Crystal  Space group  System  Theory  Lowest optical phonon frequency at Γ (imaginary shown as negative) [cm^-1]
MgYAu2Cd2  P-3m1  +1.5% biaxial strain parallel to (0001), zero out-of-plane strain  HSE06  44.79
BaCu3In  I4mm  same cell size and shape as BaAg3In  HSE06  14.02